| Crystal | Case | Theory | Remark | Mean length of the stretching bonds [Å] | Cartesian force constant between the bond's two atoms (along the bond) [eV/Å²] | Share of the named motion in the band [%] |
|---|---|---|---|---|---|---|
| amorphous SiO2 with a surface OH density of 4.1 nm⁻² | band of the Si-O stretch of OH bonded to Si (mixed with the Si-O stretch of O bonded to Hf and Si; the higher in wavenumber of 2 such; one mode per cell) at the reacting site after the step O-H* + O-HfCl3* → (O)2HfCl2* + HCl (earlier: HfCl4 binds at O-H and loses Cl as HCl), 1.5 nm² cell | r²SCAN+rVV10 | one small patch, and a learned potential made the glass; the product may have lower forms | 1.606 | 29.6 | 44 |